r²SCAN + T-matrix and Boltzmann transport predicts that a substitutional scandium impurity at the carbon site in 3C-SiC (charge +1, Sc relaxed off the site, like an interstitial beside a vacancy, no free-carrier scattering, 1e20 defects/cm³) (remark: this method missed its lab check on dopants that give free carriers; the defect's scattering is probably a little low) has a mean phonon-defect scattering rate from the force-constant change alone (2 THz) of 0.45 ns⁻¹, a mean phonon-defect scattering rate from the force-constant change alone (3 THz) of 2.7 ns⁻¹, a mean phonon-defect scattering rate from the force-constant change alone (4 THz) of 11 ns⁻¹, a mean phonon-defect scattering rate from the force-constant change alone (6 THz) of 200 ns⁻¹, a mean phonon-defect scattering rate from the force-constant change alone (8 THz) of 230 ns⁻¹ and a mean phonon-defect scattering rate from the force-constant change alone (12 THz) of 200 ns⁻¹.